crystal & space group & case & theory & remark & result \\
\hline
Rb₂KAu₃Bi₂ & R3̄m, no. 166 & +1.5% shear deformation between [0001] and [112̄0] & PBEsol & doubtful & directionally averaged hole effective mass (harmonic mean) 0.372 mₑ \\
Ga4Al4Te3SeS4 & P3m1 & -4.5% uniaxial strain along [11-20], other dimensions held & HSE06+D3 & doubtful & directionally averaged hole effective mass (harmonic mean) 0.272 mₑ \\
BaSrSn2F12 & R-3m & - & r2SCAN & - & directionally averaged hole effective mass (harmonic mean) 3.185 mₑ \\
TiS2O6 & P-3m1 & - & r2SCAN+D3(BJ) & - & directionally averaged hole effective mass (harmonic mean) 1.358 mₑ; 50th-percentile optical transition energy 5.185 eV \\
Cd2Zn3Te2O3 & P1 & - & r2SCAN & - & directionally averaged hole effective mass (harmonic mean) 0.889 mₑ \\
SSb$_4$Se$_3$Te$_2$ & R3m & - & TASK & - & directionally averaged hole effective mass (harmonic mean) 0.989 mₑ \\
Li$_2$S$_2$SeSi & Imm2 & - & r2SCAN & - & directionally averaged hole effective mass (harmonic mean) 1.306 mₑ \\
Sn4ZnSe2Te3 & R3m & - & AM05 & doubtful: the gap is so narrow that the bands may be inverted & directionally averaged hole effective mass (harmonic mean) 0.358 mₑ \\
Cs$_3$FH$_2$ & Cmcm & - & r2SCAN & - & directionally averaged hole effective mass (harmonic mean) 0.950 mₑ; relative energy vs. I4/mmm ordering -1.796 meV/atom \\
K₂Cd₂STeSe & Cm, no. 8 & - & MS-B86bl & - & directionally averaged hole effective mass (harmonic mean) 0.583 mₑ \\
Sn3Pt2S10 & P-3m1 & - & BEEF-vdW & - & directionally averaged hole effective mass (harmonic mean) 1.142 mₑ \\
As$_3$Ga$_6$InP$_4$ & R3m & - & r2SCAN & - & directionally averaged hole effective mass (harmonic mean) 0.219 mₑ \\
KRbS & Pnma & - & PBEsol & - & directionally averaged hole effective mass (harmonic mean) 1.577 mₑ; isotropic shear modulus μ (Hill approximation) 10.24 GPa; Hill-averaged Young's modulus 26.31 GPa; polycrystalline Poisson's ratio ν (Hill average) 0.285; polycrystalline longitudinal sound velocity 3.516 km s⁻¹ \\
SrNiF6 & R-3 & - & r2SCAN & doubtful & directionally averaged hole effective mass (harmonic mean) 4.207 mₑ \\
2H-CuO$_2$Y & - & -1.2% biaxial strain in the (10-10) plane & MVS & doubtful & directionally averaged hole effective mass (harmonic mean) 1.781 mₑ \\
C$_{10}$H$_6$Br$_6$N$_2$O$_2$ & P$\bar{1}$ & - & rVV10 & doubtful & directionally averaged hole effective mass (harmonic mean) 2.359 mₑ \\
Ti3Si4C7 & R3m & +2.4% biaxial strain in the (0001) plane, other dimensions held & PBEsol & - & directionally averaged hole effective mass (harmonic mean) 0.756 mₑ; strain energy 18.42 meV/atom; average in-plane stress (σ$_{xx}$ + σ$_{yy}$)/2 (tensile > 0) 10.35 GPa \\
ordered RuSi$_{0.75}$Ge$_{0.25}$ & R3 & - & rSCAN & doubtful: the gap is so narrow that the bands may be inverted & directionally averaged hole effective mass (harmonic mean) 1.275 mₑ \\
RbTaP2O8 & C2/m & - & HSE06 & doubtful & directionally averaged hole effective mass (harmonic mean) 3.535 mₑ \\
Ba$_2$O$_7$Sn$_2$Sr & I4/mmm & at 10 GPa & MS-PBEl & doubtful & directionally averaged hole effective mass (harmonic mean) 2.401 mₑ \\
Al$_2$N$_4$SnZn & Pm & - & r2SCAN & - & directionally averaged hole effective mass (harmonic mean) 0.609 mₑ \\
Cd$_5$Te$_7$Zn$_2$ & R3m & - & r2SCAN & - & directionally averaged hole effective mass (harmonic mean) 0.222 mₑ \\
NbO$_8$SiSrV & P3 & - & mBEEF & doubtful & directionally averaged hole effective mass (harmonic mean) 2.243 mₑ \\
AgHS & Pmc2$_1$ & - & TASK & - & directionally averaged hole effective mass (harmonic mean) 0.666 mₑ \\